Simulation summary

r2SCAN+D3(BJ)+SOC gives a Cd-on-In substitution (Cd_In) in CuIn (space group No. 194) (1 in 12) (remark: doubtful) a D(E) averaged from about 0.4 eV below to about 0.4 eV above EF of 0.357 states/eV per atom.
optPBE-vdW predicts that CaCu8As4 (space group No. 87) has a D(E) averaged from about 0.4 eV below to about 0.4 eV above EF of 0.312 states/eV per atom.